DFT results

dimer-reconstructed Si(100)-(2×1) surface with each dimer atom capped by one H, etch step (*Si)2(*SiH)SiH + H2O(g) → (*Si)2(*SiH)Si(OH) + H2(g) (H2O replacing H), surface unit cell of 1.18 nm² by transition-state theory on r2SCAN+rVV10 (remark: this method missed its lab check on barriers) → log10 of the gas-surface reaction rate per open site in s⁻¹ at 1 Torr and 25 °C, gas phase as the initial state -19.1, log10 of the gas-surface reaction rate per open site in s⁻¹ at 1 Torr and 250 °C, gas phase as the initial state -9.7, log10 of the gas-surface reaction rate per open site in s⁻¹ at 1 Torr and 600 °C, gas phase as the initial state -4.6, lg(k/s⁻¹) at 25 °C, reactant already adsorbed -13.4, lg(k/s⁻¹) at 250 °C, reactant already adsorbed -2.7
α-cristobalite SiO2(101) with 4.9 single silanols per nm², etch step (*O)2(*S)SiF + H(g) → (*O)(*S)SiF• + *OH (H• breaking the Si-O back bond, from the O side; S in place of one of the site's O neighbours), 1.63 nm² cell by transition-state theory on ωB97M-V//r2SCAN+rVV10 (remark: r2SCAN+rVV10 missed its lab check on barriers; a lower path may exist; semilocal DFT tends to lower or remove radicals' barriers) → log10 of the gas-surface reaction rate per open site in s⁻¹ at 1 Torr and 25 °C, gas phase as the initial state -25.4, log10 of the gas-surface reaction rate per open site in s⁻¹ at 1 Torr and 250 °C, gas phase as the initial state -12.2, log10 of the gas-surface reaction rate per open site in s⁻¹ at 1 Torr and 600 °C, gas phase as the initial state -5.3